Computed values

Calculations on Al2 S14 Si1 Y6 [P3] with DFT-r2SCAN (remark: signs depend on the cell's orientation) yield a piezoelectric stress coefficient (e11) of -0.03 C/m², a piezoelectric stress coefficient (e14) of -0.01 C/m², a piezoelectric stress coefficient (e15) of -0.16 C/m², a piezoelectric stress coefficient (e22) of -0.04 C/m², a piezoelectric stress coefficient (e31) of -0.37 C/m² and a piezoelectric stress coefficient (e33) of 1.65 C/m². With HSE06 + SOC, we obtain for selenium (Se) [C222$_{1}$] a undoped Seebeck coefficient with scattering by density of states (900 K) of -177 μV/K. Calculations on Rh1 Sb1 Th1 [F-43m] with r²SCAN+rVV10 and r²SCAN yield an elastic constant (C11) of 217 GPa, an elastic constant (C12) of 78.1 GPa and an elastic constant (C44) of 37.8 GPa. With r²SCAN+rVV10 and r²SCAN, we obtain for copper(I) dicyanamide (CuC$_{2}$N$_{3}$) [Cmcm] a mean longitudinal polar phonon of 31 meV. Calculations on B2 O6 Sr1 Zr1 [R-3] with DFT-r2SCAN yield a rms displacement along one axis at 0 K (Sr) of 0.043 Å, a rms displacement along one axis at 0 K (Zr) of 0.034 Å, a rms displacement along one axis at 0 K (B) of 0.053 Å and a rms displacement along one axis at 0 K (O) of 0.060 Å. Calculations on Mg1 Ni1 O4 Si1 [Pnma] (temperature: 600 K) with r²SCAN+U yield a cubic forces at classical thermal displacements percent of harmonic of 19, a four phonon percent of heat carrying phonons scattering of 8 and a tunnelling percent of conductivity of 13. Calculations on copper selenite (CuSeO$_{3}$) [P2$_{1}$/c] with r²SCAN+rVV10 yield a mean on site force constant (Cu) of 212 N/m, a mean on site force constant (Se) of 500 N/m and a mean on site force constant (O) of 229 N/m. With r²SCAN+U, we obtain for Co1 O4 V1 [C2/m] (temperature: 600 K) a lattice thermal conductivity of 9.9 W/(m K), an isotopically pure lattice thermal conductivity of 9.9 W/(m K), a lattice thermal conductivity in 100 nm grains of 7.0 W/(m K), a lattice thermal diffusivity of 2.9 mm²/s, an isochoric heat capacity of 3.48 MJ/(m³ K) and a heat capacity weighted anharmonic linewidth percent of frequency of 2.3.